Simulation summary

Compound; Symmetry; System; Method; Remark; Wavenumber of the lowest-lying optical phonon at the Brillouin zone centre (negative if imaginary) [1/cm]
hexagonal molybdenum disilicide; -; under biaxial strain of +3% in the (0001) plane; DFT-PBE; -; 185.0
WP (tungsten phosphide); #187; in the unit cell of NbP; DFT-r2SCAN; -; 311.8
RuPdZnPb; P4mm; +0.8% biaxial strain in the (001) plane; PET-MAD-S 1.6 (machine-learned potential); -; 77.28
ZnGeN2 (zinc germanium nitride); #166; -; DFT-PBEsol; -; 93.25
IrAgCuIn; #47; -; SevenNet-0 (machine-learned potential); -; 81.02
NiAs-type manganese selenide; #194; (0001) biaxial strain, ε∥ = +3%, ε⊥ = 0; DFT-PBE; -; 62.42
KLaNBr; #160; -; PET-OMat-S+D3(BJ) (machine-learned potential); -; 69.95
fluorite MgF2; Fm-3m; -; rev-vdW-DF2; doubtful; 269.3